DFT results

a Ga vacancy with added H near the interface of amorphous Al2O3 on amorphous InGaZnO4, 2.2 Å into the amorphous InGaZnO4 from interface 1 by DFT (r2SCAN) (remark: one site in one model; an unsure charge correction; the passivant doesn't stay bonded at the defect; includes a wider rearrangement of the stack; its depth differs with its charge; not checked against measurements) -> binding energy (positive if bound) relative to interstitial H 4.7 Å into the amorphous InGaZnO4 (Fermi level at the CBM of amorphous InGaZnO4) 0.57 eV